Computed values

| Crystal | Case | Method | DOS within ~0.2 eV of EF [states/eV per atom] | Strain-induced change in total energy [meV/atom] | Average in-plane stress σ2D (+ tensile, − compressive) [N/m] |
|---|---|---|---|---|---|
| Nb2Se3S | sheet, +0.75% biaxial strain in its plane | GFN1-xTB (tight binding) | 1.380 | 0.738 | 0.466 |